Simulation summary

Calculations on a complex of fluorine with a Si dangling bond (back-bonded to 2 Si + 1 O) in the near-interface region of Al2O3 on Si(001) (0.6 Å into the Si from interface 2, the lower (001) face of Si against Al2O3) with HSE06 (remark: one site in one model; the site was built around H, so may be tight; a lower structure may be missing; not checked against measurements) yield a binding energy (positive if bound) relative to interstitial F 8.0 Å into the Si (Fermi level at the VBM of Si) of 2.58 eV, a binding energy (positive if bound) relative to interstitial F 8.0 Å into the Si (Fermi level at mid-gap of Si) of 3.39 eV and a binding energy (positive if bound) relative to interstitial F 8.0 Å into the Si (Fermi level at the CBM of Si) of 2.79 eV.